Computed values

crystal, case, method, remark, result
a-InGaZnO₄, "O atom (bonded to 2 Ga and 1 Zn; 2.91 Å from the defect) at interstitial H (charge -1; as H on metal; nearest metals Ga at 1.6 Å, Ga at 2.6 Å, In at 2.7 Å, Zn at 2.9 Å and Ga at 3.0 Å)", DFT-r2SCAN, "not checked against measurements; a learned potential made the glass; usually not the lowest form at this charge; without the cell's charged background, about 0.2 eV higher per unit of positive charge; with the core hole its sign may differ", initial-state contribution to the O 1s binding energy shift from the average over O atoms in the defect-free film -0.22 eV; initial-state oxygen 1s core-electron binding energy minus that of the same atom without the defect -0.20 eV
a-SiO₂ (4.1 OH/nm²), "reaction Ru(tmm)(CO)3 → Ru(tmm)(CO)2* + CO (Ru(tmm)(CO)3 = tricarbonyl(trimethylenemethane)ruthenium) at a full inhibitor layer of butyltrihydroxysilane (bound by Si(nBu)(OH)3 + H* → SiC4H11O2* + H2O; 2.8 per nm²), less one molecule per cell,, lateral cell area 1.45 nm², under 10 Pa of gas", transition-state theory on r2SCAN+rVV10, not checked against measurements; one patch of a glass that a learned potential made; the slab has a lower form; with estimated vibrations, "log10 of the site-normalised net rate (s⁻¹) at 150 °C, parallel reactions not considered -15.6; log10 of the site-normalised net rate (s⁻¹) at 250 °C, parallel reactions not considered -13.0; log10 of the site-normalised net rate (s⁻¹) at 350 °C, parallel reactions not considered -11.1"